Simulation summary

Q: What does RPBE on rescaled rev-vdW-DF2 geometries give for Co in place of one Cu atom in the top plane of the Cu(100) surface (remark: the same calculation in rev-vdW-DF2 missed its lab check on pure metals)?
A: The substitutional formation energy referenced to ferromagnetic solid Co and to solid Cu is 0.93 eV.

Q: What does rev-vdW-DF2 give for Sb in place of one Si atom 0.4 Å below the Sc-terminated ScSi(010) surface (axes c < a < b, Sb relaxes off the site) (remark: this method missed its lab check on pure metals; run without spin, though it may be magnetic)?
A: The ΔE for host + SbH3(g) → host with Sb in place of one Si + 3/2 H2(g) + Si(s) is -1.50 eV.

Task: estimate the rev-vdW-DF2 result for the hexagonal MoSi2(10-11) surface (Si-terminated) containing one S-on-Mo point defect at a depth of 2.4 Å (structural relaxation displaces sulfur from the site) (remark: this method missed its lab check on pure metals; metastable, as a structure with a displaced host atom lies over 1 eV lower).
Answer: S-for-Mo substitutional energy with μ(S) = E(H2S, gas) − E(H2, gas) and μ(Mo) = E(solid Mo) per atom 3.37 eV and segregation energy relative to the equivalent site 4.6 Å below the surface (negative if this site is favored) -0.33 eV

Q: What does RPBE on rescaled rev-vdW-DF2 geometries give for one Hf atom filling a single Si vacancy 5.0 Å beneath the Ni/Si-terminated (010) facet of NiSi (indices refer to a cell with b < a < c) (remark: the same calculation in rev-vdW-DF2 missed its lab check on pure metals)?
A: The energy to replace one silicon atom with hafnium using the elemental solids as reservoirs is 0.79 eV.

Q: What does BEEF-vdW on rescaled rev-vdW-DF2 geometries give for substitutional Ta replacing one Si atom at a depth of 5.1 Å beneath the Si-terminated C49-TiSi2(021) surface (axis setting a < c < b) (remark: the same calculation in rev-vdW-DF2 missed its lab check on pure metals; the real surface would probably be partly covered by its own adatoms)?
A: The energy to replace one silicon atom with tantalum using the elemental solids as reservoirs is 2.23 eV.

Q: What does rev-vdW-DF2 give for one Ag atom filling a single Ti vacancy 0.8 Å beneath the Si/Ti-terminated (210) facet of TiSi (b < c < a setting) (remark: this method missed its lab check on pure metals)?
A: The energy to replace one titanium atom with silver using the elemental solids as reservoirs is 2.02 eV and the segregation energy relative to the equivalent site 5.1 Å below the surface (negative if this site is favored) is -1.23 eV.

Task: estimate the r²SCAN result for Ti_Ru in a-Ru72B28 (averaged over sites) (remark: not checked against measurements; a learned potential made the glass).
Answer: substitution energy relative to bulk Ti and bulk Ru -1.81 eV

Q: What does rev-vdW-DF2 give for a single Si_N substitutional defect in the first atomic layer of TiN(100) (structural relaxation displaces silicon from the site) (remark: this method missed its lab check on pure metals)?
A: The Si-for-N substitution energy vs. solid Si (Si source) and NH3(g) less 3/2 H2 (N sink) is 1.86 eV.

Q: What does r²SCAN give for Pd_Ru in a-Ru80P20 (averaged over sites) (remark: not checked against measurements; a learned potential made the glass)?
A: The substitution energy relative to bulk Pd and bulk Ru is 0.15 eV.

Q: What does RPBE on rescaled rev-vdW-DF2 geometries give for Nb_Pd in Pd(111) (site depth 4.5 Å) (remark: the same calculation in rev-vdW-DF2 missed its lab check on pure metals)?
A: The energy to replace one palladium atom with niobium using the elemental solids as reservoirs is -2.75 eV.

Task: estimate the BEEF-vdW on rescaled rev-vdW-DF2 geometries result for a single H impurity on a subsurface Ni site 1.7 Å deep in ferromagnetic Ni(100) (side-of-vacancy site for H, vacancy formation energy included) (remark: the same calculation in rev-vdW-DF2 missed its lab check on pure metals).
Answer: substitution energy E_sub, H on Ni site, μ_H = ½ μ(H2, gas), μ_Ni = μ(ferromagnetic bulk Ni) 0.89 eV and segregation energy relative to the equivalent site 5.2 Å below the surface (negative if this site is favored) -0.59 eV

Q: What does rev-vdW-DF2 give for a single Sc-for-Al substitution in the surface plane of IrAl(110) with mixed Al/Ir termination (remark: this method missed its lab check on pure metals)?
A: The energy to replace one aluminum atom with scandium using the elemental solids as reservoirs is -0.56 eV and the segregation energy relative to the equivalent site 4.4 Å below the surface (negative if this site is favored) is -0.44 eV.